DFT results

We ran r²SCAN on tetragonal ZnAg$_{5}$ in No. 123 and found that its density is 10.02 g/cm³, its mean distance to the nearest neighbour is 2.821 Å, its lattice constant a is 2.911 Å, its lattice constant c is 11.84 Å and its mean distance from the Zn site to its 12 nearest neighbours is 2.800 Å.
We ran r²SCAN on orthorhombic Ba$_{2}$AlInO$_{5}$ in No. 42 and found that its density is 5.891 g/cm³, its mean distance to the nearest neighbour is 2.052 Å, its lattice constant a is 7.821 Å, its lattice constant b is 8.369 Å, its lattice constant c is 8.553 Å and its mean distance from In to its 5 nearest neighbours is 2.160 Å.
We ran r²SCAN on D022-MgAl$_{3}$ in No. 139 and found that its density is 2.523 g/cm³, its mean distance to the nearest neighbour is 2.893 Å, its lattice constant a is 4.092 Å, its lattice constant c is 8.275 Å and its mean distance from the Mg site to its 12 nearest neighbours is 2.904 Å.
We ran r²SCAN on tetragonal NiPdIn$_{2}$ in No. 123 and found that its density is 9.964 g/cm³, its mean distance to the nearest neighbour is 2.775 Å, its mean distance from Pd to its 8 nearest neighbours is 2.775 Å and its mean distance from Ni to its 8 nearest neighbours is 2.775 Å.